First-principles data

[r2SCAN meta-GGA] Al3PdHf3Si2 (P-62m): C_abs/V of a small sphere in water (400–700 nm) = 12 μm²/μm³, C_abs/V of a small sphere in water (700–1350 nm) = 4.6 μm²/μm³
[r2SCAN meta-GGA] CuPt3La4 (Pmm2): C_abs/V of a small sphere in water (400–700 nm) = 18 μm²/μm³, C_abs/V of a small sphere in water (700–1350 nm) = 8.8 μm²/μm³
[r2SCAN meta-GGA] Pt4Nb (Imma): C_abs/V of a small sphere in water (400–700 nm) = 7.5 μm²/μm³, C_abs/V of a small sphere in water (700–1350 nm) = 3.0 μm²/μm³
[r2SCAN meta-GGA] Al7Ni3 (Im-3m): C_abs/V of a small sphere in water (400–700 nm) = 10 μm²/μm³, C_abs/V of a small sphere in water (700–1350 nm) = 5.5 μm²/μm³
[r2SCAN meta-GGA] Pd2MgCa2 (Immm): C_abs/V of a small sphere in water (400–700 nm) = 34 μm²/μm³, C_abs/V of a small sphere in water (700–1350 nm) = 6.4 μm²/μm³
[r2SCAN meta-GGA] ScAgZn4 (F-43m): C_abs/V of a small sphere in water (400–700 nm) = 16 μm²/μm³, C_abs/V of a small sphere in water (700–1350 nm) = 4.1 μm²/μm³
[r2SCAN meta-GGA] RhCaAs (P213): C_abs/V of a small sphere in water (400–700 nm) = 20 μm²/μm³, C_abs/V of a small sphere in water (700–1350 nm) = 6.8 μm²/μm³
[r2SCAN meta-GGA] Sn3PtSr2 (Fmmm): C_abs/V of a small sphere in water (400–700 nm) = 15 μm²/μm³, C_abs/V of a small sphere in water (700–1350 nm) = 6.5 μm²/μm³
[r2SCAN meta-GGA] Ga2PdZr (Cmcm): C_abs/V of a small sphere in water (400–700 nm) = 13 μm²/μm³, C_abs/V of a small sphere in water (700–1350 nm) = 4.4 μm²/μm³
[r2SCAN meta-GGA] In4CuPd (I422): C_abs/V of a small sphere in water (400–700 nm) = 12 μm²/μm³, C_abs/V of a small sphere in water (700–1350 nm) = 2.7 μm²/μm³
[r2SCAN meta-GGA] CaAg2Au4Ga (R-3m): C_abs/V of a small sphere in water (400–700 nm) = 17 μm²/μm³, C_abs/V of a small sphere in water (700–1350 nm) = 3.3 μm²/μm³
[r2SCAN meta-GGA] Zn5Rh6Si (Immm): C_abs/V of a small sphere in water (400–700 nm) = 18 μm²/μm³, C_abs/V of a small sphere in water (700–1350 nm) = 7.8 μm²/μm³
[r2SCAN meta-GGA] Ni2MgGe (P63/mmc): C_abs/V of a small sphere in water (400–700 nm) = 23 μm²/μm³, C_abs/V of a small sphere in water (700–1350 nm) = 7.2 μm²/μm³
[r2SCAN meta-GGA] Co4FeMn5 (P4/mmm): C_abs/V of a small sphere in water (400–700 nm) = 11 μm²/μm³, C_abs/V of a small sphere in water (700–1350 nm) = 5.9 μm²/μm³
[r2SCAN+rVV10] Hf3ScTe8 (R-3m): C_abs/V of a small sphere in water (400–700 nm) = 21 μm²/μm³, C_abs/V of a small sphere in water (700–1350 nm) = 3.0 μm²/μm³
[r2SCAN meta-GGA] IrRh5Hf6 (Immm): C_abs/V of a small sphere in water (400–700 nm) = 21 μm²/μm³, C_abs/V of a small sphere in water (700–1350 nm) = 5.6 μm²/μm³
[r2SCAN meta-GGA] CeAsSe (Pnma): C_abs/V of a small sphere in water (400–700 nm) = 8.3 μm²/μm³, C_abs/V of a small sphere in water (700–1350 nm) = 1.4 μm²/μm³
[r2SCAN meta-GGA] ZrLa (Pbcm): C_abs/V of a small sphere in water (400–700 nm) = 13 μm²/μm³, C_abs/V of a small sphere in water (700–1350 nm) = 3.6 μm²/μm³
[r2SCAN meta-GGA] Rh5Ca2GeSi2 (P4/mbm): C_abs/V of a small sphere in water (400–700 nm) = 18 μm²/μm³, C_abs/V of a small sphere in water (700–1350 nm) = 4.7 μm²/μm³
[r2SCAN meta-GGA] Ni4ErAs2 (P42/mnm): C_abs/V of a small sphere in water (400–700 nm) = 21 μm²/μm³, C_abs/V of a small sphere in water (700–1350 nm) = 6.6 μm²/μm³
[r2SCAN+rVV10] BiY4As2Se (P2/m): C_abs/V of a small sphere in water (400–700 nm) = 10 μm²/μm³, C_abs/V of a small sphere in water (700–1350 nm) = 8.1 μm²/μm³
[r2SCAN meta-GGA] NbTi2N (R-3m): C_abs/V of a small sphere in water (400–700 nm) = 13 μm²/μm³, C_abs/V of a small sphere in water (700–1350 nm) = 5.3 μm²/μm³
[r2SCAN meta-GGA] InAu4Pd3 (Immm): C_abs/V of a small sphere in water (400–700 nm) = 21 μm²/μm³, C_abs/V of a small sphere in water (700–1350 nm) = 5.5 μm²/μm³
[r2SCAN meta-GGA] Ag4YCa3 (P4/mmm): C_abs/V of a small sphere in water (400–700 nm) = 44 μm²/μm³, C_abs/V of a small sphere in water (700–1350 nm) = 7.5 μm²/μm³